Relaxed structures from a DFT study of the reaction Ti(N(CH3)2)3(Cp)* → Ti(N(CH3)2)2(Cp)* + N(CH3)2* on Si-terminated C54-TiSi2(111) precovered with 7.7 CH3 per nm²

They can include metastable forms and reference structures, such as a clean host or a free molecule. Learned potentials proposed many of the starting structures, and made any amorphous part.

A slab (C14H42Si64Ti32), relaxed in rev-vdW-DF2 with the first 40 atoms held:
152
Lattice="13.9682 0 0 -5.9337 13.0041 0 0 0 30" pbc="T T F"
Si 10.981 0.555 6
Si 1.509 2.181 6
Si 6.006 3.806 6
Si 10.502 5.432 6
Si 1.03 7.057 6
Si 5.526 8.683 6
Si -3.946 10.308 6
Si 0.551 11.934 6
Si 8.08 1.548 6.934
Si -1.392 3.174 6.934
Si 3.104 4.799 6.934
Si 7.601 6.425 6.934
Si -1.871 8.05 6.934
Si 2.625 9.676 6.934
Si 7.122 11.301 6.934
Si -2.35 12.927 6.934
Ti 13.449 0.798 7.256
Ti 3.977 2.423 7.256
Ti 8.473 4.049 7.256
Ti -0.999 5.674 7.256
Ti 3.498 7.3 7.256
Ti 7.994 8.925 7.256
Ti -1.478 10.551 7.256
Ti 3.019 12.176 7.256
Ti 6.051 0.165 8.19
Ti 10.548 1.791 8.19
Ti 1.076 3.416 8.19
Ti 5.572 5.042 8.19
Ti 10.068 6.667 8.19
Ti 0.597 8.293 8.19
Ti 5.093 9.918 8.19
Ti -4.379 11.544 8.19
Si 1.948 1.04 8.512
Si 6.445 2.666 8.512
Si 10.941 4.291 8.512
Si 1.469 5.917 8.512
Si 5.965 7.542 8.512
Si -3.506 9.168 8.512
Si 0.99 10.793 8.512
Si 5.486 12.419 8.512
Si 3.545 3.699 9.42
Si 7.533 10.216 9.44
Si 8.476 0.474 9.461
Si 12.984 2.096 9.472
Si 8.003 5.342 9.477
Si -1.456 6.963 9.491
Si 3.072 8.567 9.452
Si -1.917 11.807 9.484
Si 4.335 1.294 9.74
Si 8.843 2.888 9.741
Si 3.861 6.155 9.713
Si 8.308 7.786 9.724
Si 3.381 11.051 9.717
Si 7.872 12.686 9.688
Si -0.661 4.576 9.774
Si -1.092 9.373 9.759
Si 10.88 0.638 10.444
Si 1.464 2.244 10.463
Si 10.403 5.503 10.547
Si 0.508 12.085 10.52
Si 5.924 3.886 10.562
Si -3.989 10.401 10.572
Si 0.934 7.102 10.732
Si 5.467 8.781 10.675
Ti 1.384 9.755 10.992
Ti 5.831 11.308 11.036
Ti 1.86 4.685 11.05
Ti -3.632 12.88 11.094
Ti 11.245 3.122 11.17
Ti 6.333 6.365 11.231
Ti -3.32 7.962 11.168
Ti 6.865 1.517 11.252
Ti 8.368 4.156 11.818
Ti 3.385 7.422 11.839
Ti 13.43 0.91 11.884
Ti 3.953 2.503 11.94
Ti -1.21 5.885 11.917
Ti 7.907 9.017 11.883
Ti -1.437 10.48 11.94
Ti 2.973 12.287 11.903
Si 8.284 11.534 12.065
Si 4.198 5.027 12.178
Si 4.668 0.08 12.419
Si -0.394 3.526 12.409
Si 3.735 9.892 12.364
Si 11.032 0.623 12.753
Si 1.582 2.139 12.773
Si 8.591 6.594 12.797
Si 0.299 8.281 12.75
Si 8.961 1.824 12.917
Si -3.846 10.032 13.02
Si 0.671 11.672 12.993
Si 6.088 3.773 13.075
Si 10.533 4.94 13.053
Si -1.928 8.092 13.31
Si 5.482 7.949 13.358
H 6.185 10.455 13.762
H 2.216 6.998 13.858
H 7.632 9.462 13.912
C -0.156 4.651 13.995
H -0.57 5.697 13.958
C 6.517 9.45 14.043
H 3.23 11.935 14.033
H 13.289 0.667 14.096
C 4.372 0.974 14.135
H 4.036 2.041 14.131
C 3.6 10.873 14.067
H 0.917 4.754 14.208
C 1.444 7.729 14.203
C 12.187 0.628 14.303
H 4.563 10.934 14.586
H 3.574 0.426 14.662
H 5.297 0.958 14.725
C 8.566 6.879 14.722
H 1.964 8.577 14.666
H 2.882 10.356 14.717
C 8.778 1.795 14.847
H 11.962 1.503 14.931
H -0.661 4.195 14.858
C 10.694 4.569 14.94
H 4.4 6.279 14.95
C -3.843 10.572 14.875
C 0.514 11.415 14.918
H -4.383 11.531 14.912
H 6.107 12.705 14.878
H 11.171 3.58 15.028
C 6.061 3.805 15.005
H 0.899 7.187 14.991
H 8.095 7.82 15.026
H 7.914 1.15 15.074
H 9.584 6.874 15.125
C 5.053 7.155 15.056
H 6.429 9.355 15.139
H 8.017 6.056 15.202
C -1.924 8.036 15.232
H 0.735 10.37 15.177
H -0.518 11.626 15.233
H 8.585 2.781 15.283
H -2.833 10.723 15.28
H 9.656 1.366 15.353
H 6.248 2.798 15.4
H 5.073 4.138 15.354
H 6.825 4.478 15.418
H 9.715 4.518 15.432
H 11.312 5.304 15.474
H -4.374 9.845 15.509
H 1.194 12.066 15.489
H 5.947 6.86 15.626
H -1.409 7.125 15.573
H 4.514 7.918 15.646
H -1.372 8.9 15.629
H -2.927 8.044 15.676
